{"formula": "cubic MoNi₂", "sg": "#227", "xc": "OFR2", "density of states within about 0.2 eV of the Fermi level [states/eV per atom]": 1.254}
{"formula": "LiTeF6", "sg": "Fm-3m", "case": "on the lattice of AgTeF6", "xc": "HSE06", "density of states within about 0.2 eV of the Fermi level [states/eV per atom]": 0.482}
{"formula": "trigonal F₆LiRbZn", "sg": "#149", "case": "[0001] axis strained uniaxially by +0.75%", "xc": "PET-OMAD-S (machine-learned potential)", "volume [Å³/atom]": 15.7}
{"formula": "monoclinic BaO₃Sn₂", "sg": "#15", "xc": "r2SCAN", "calculated band gap [eV]": 1.38}
{"formula": "monoclinic Ag₂MgS₃SeSn", "sg": "#8", "xc": "LDA", "calculated smallest direct gap [eV]": 0.214}
{"formula": "tetragonal BCCuY", "sg": "#129", "xc": "HSE06", "elastic constant C33 [GPa]": 244.3, "elastic constant C44 [GPa]": 70.18, "Poisson's ratio (Hill average)": 0.245, "longitudinal speed of sound in a polycrystal [km/s]": 6.545, "transverse speed of sound in a polycrystal [km/s]": 3.806, "elastic Debye temperature [K]": 539.1}
{"formula": "Sr2MgZn", "sg": "P4/mmm", "xc": "PBEsol", "elastic Debye temperature [K]": 213.6}
{"formula": "tetragonal LaOPZn", "sg": "#129", "xc": "LAK", "calculated band gap [eV]": 1.26, "measured": "band gap = 1.5 eV (approximate)"}
{"formula": "β-BMo", "case": "under biaxial strain of -1.6% in the (001) plane", "xc": "rev-vdW-DF2", "density of states within about 0.2 eV of the Fermi level [states/eV per atom]": 0.430, "mean Fermi velocity [10⁵ m/s]": 6.012, "energy relative to the unstrained cell [meV/atom]": 10.33, "mean in-plane stress, positive in tension [GPa]": -10.07}
{"formula": "cubic Au₆InSn", "sg": "#225", "xc": "PBEsol", "formation energy [eV/atom]": -0.07}
{"formula": "B2 RhGa", "sg": "Pm-3m", "xc": "PBEsol", "remark": "without LO-TO splitting", "highest zone-center phonon frequency [cm-1]": 193}
{"formula": "triclinic Br₅ClIn₂Tl₂", "sg": "#1", "xc": "PBEsol", "mean electronic relative permittivity": 5.294, "long-wavelength refractive index (mean over directions)": 2.301}